Simulation summary

formula & space group & method & Voigt–Reuss–Hill shear modulus [GPa] & E_Hill [GPa] & elastic stiffness c11 [GPa] & elastic stiffness c12 [GPa] & elastic stiffness c13 [GPa] & elastic stiffness c33 [GPa] \\
\hline
ordered Cd0.5Zn0.5Si0.5Ge0.5As2 & I-4 & PET-MAD-S 1.6+D3(BJ) (machine-learned potential) & 35.25 & 89.99 & 99.62 & 52.18 & 51.70 & 93.37 \\